Compound, Symmetry, System, Method, Binding energy E_b of one inserted O atom [eV], Relaxation volume of one O interstitial [Å^3], M_tot(host cell + one O atom) − M_tot(host cell) [μ_B]
Ti5AlSb3, P63/mcm, interstitial O, r2SCAN, 2.27, 15.4, 0.00